Q: What does r2SCAN give for ErMnSi (space group No. 62)?
A: The E_form is -0.68 eV per atom.

Q: What does PBE give for Ti3Nb3Sn2 (space group R32)?
A: The magnetic moment is 0.05 μ_B/atom.

Q: What does r2SCAN give for Li2RhH6 (space group No. 225)?
A: The ρ is 3.08 g cm⁻³, the energy above the lowest-energy combination of other phases is 227 meV per atom, the cohesive energy (E_coh) is 2.64 eV per atom and the DOS at E_F is 0.26 per eV per atom.

Task: estimate the HSEsol result for RbNa2Be3Sb3 (space group No. 189).
Answer: calculated VBM–CBM gap 1.03 eV

Task: estimate the r2SCAN+U result for Li5V3O8 (space group C2).
Answer: ρ 3.82 g cm⁻³ and energy above the lowest-energy combination of other phases 35 meV per atom

Task: estimate the r2SCAN result for Ba2Ag2W3O12 (space group No. 1).
Answer: E_form -2.25 eV per atom

Task: estimate the r2SCAN result for LiNiO2 (space group C2/c).
Answer: maximum atomic magnetic moment μ_max 1.62 μ_B, saturation magnetization 0.00 T and E(lowest non-FM order) − E(FM) -6 meV per magnetic atom

Task: estimate the PBE result for Mn2RhPt (space group No. 123).
Answer: ρ 12.12 g cm⁻³, energy above the lowest-energy combination of other phases -4 meV per atom, cohesive energy (E_coh) 5.13 eV per atom and DOS at E_F 0.91 per eV per atom

Q: What does an optimally tuned hybrid with spin-orbit coupling give for LaCuS2 (space group P21/c)?
A: The calculated VBM–CBM gap is 2.34 eV.

Q: What does r2SCAN give for Cu4NiO5 (space group I4/m)?
A: The E_form is -0.72 eV per atom.

Q: What does r2SCAN+rVV10 give for ordered W0.5Mo0.5Te2 (space group No. 31)?
A: The ρ is 8.35 g cm⁻³, the energy above the lowest-energy combination of other phases is 7 meV per atom, the cohesive energy (E_coh) is 4.27 eV per atom and the DOS at E_F is 0.17 per eV per atom.

Task: estimate the PBE with spin-orbit coupling, by independent particles and with the shift to HSE06's gap, at 589 nm result for Pb2OF2 (space group Pnma) (gap: HSE06, wavelength: 589, thickness: 500).
Answer: index of refraction at λ = 589 nm with spin–orbit interaction (if hν is below the direct bandgap) 2.20 and refractive-index anisotropy Δn at 589 nm (when below the direct energy gap, including spin-orbit effects) 0.107

Q: What does PBE give for Tl2HfBr6 (space group No. 14) (spin polarisation off)?
A: The cell volume per atom is 37.2 Å³/atom.

Q: What does r2SCAN+U+rVV10 give for Rb2AgFeCl6 (space group No. 160) (remark: the magnetic order is undecided)?
A: The magnetic moment is 0.10 μ_B/atom.

Task: estimate the r2SCAN0 result for LiMgCl3 (space group C2/m).
Answer: calculated VBM–CBM gap 8.33 eV

Task: estimate the TASK result for BN (space group F-43m).
Answer: calculated TASK band gap indirectness (E_dir − E_g) 4.91 eV